Au3InAl(010) surface (P2_1/m), 8.5 Å thick layer / DFT (PBEsol) / surface energy 0.91 J/m²
GdOs2Si2 (I4/mmm), (100) surface, 6.2 Å film / PET-OMat-S (machine-learned potential) / surface energy 3.35 J/m²
Cs5CuSb2 (R-3m), (11-20) surface, 12.7 Å film / DFT (r2SCAN) / surface energy 0.23 J/m²
RaPo3(100) surface (P4/mbm), 4.1 Å thick layer / BEEF-vdW (remark: doubtful: it includes the strain energy of another functional's geometry) / surface energy 0.33 J/m²
rutile VO2(101) surface (P4_2/mnm), 4.8 Å thick layer / hybrid DFT (HSE06) (remark: doubtful: it includes the strain energy of another functional's geometry) / surface energy 0.88 J/m²
Fr2TaOCl5(100) surface (I4mm), 14.2 Å thick layer / SOGGA (remark: doubtful: it includes the strain energy of another functional's geometry) / surface energy 0.07 J/m²
Pt4AuSn (P21/m), (001) surface, 20.8 Å film / DFT (r2SCAN) / surface energy 1.11 J/m²
Y2SiSe (R-3m), (11-20) surface, 10.1 Å film / mBEEF (remark: doubtful: it includes the strain energy of another functional's geometry) / surface energy 1.30 J/m²
HfZrBi(110) surface (I4mm), 10.6 Å thick layer / hybrid DFT (HSE06) (remark: doubtful: it includes the strain energy of another functional's geometry) / surface energy 1.34 J/m²
InGa2P2Sb (Cm), (010) surface, 6.2 Å film / PBEsol+D3 (remark: doubtful: it includes the strain energy of another functional's geometry) / surface energy 0.85 J/m²
SrMnGe(100) surface (P4/nmm), 6.0 Å thick layer / DFT (PBEsol) / surface energy 1.00 J/m²
Ag2GeTe3(110) surface (Cmc2_1), 6.6 Å thick layer / hybrid DFT (HSE06) / surface energy 0.20 J/m²
Nb2W3Mo4(11-20) surface (P-3m1), 8.9 Å thick layer / HSEsol (remark: doubtful: it includes the strain energy of another functional's geometry) / surface energy 3.50 J/m²
YAu4(110) surface (C2/m), 10.6 Å thick layer / PET-OMAD-S (machine-learned potential) / surface energy 1.33 J/m²
BeZn2SeTe2(11-20) surface (P3m1), 8.2 Å thick layer / hybrid DFT (HSE06) / surface energy 0.28 J/m²
β-PbO2(001) surface (P4_2/mnm), 6.8 Å thick layer / optPBE-vdW (remark: doubtful: it includes the strain energy of another functional's geometry) / surface energy 1.16 J/m²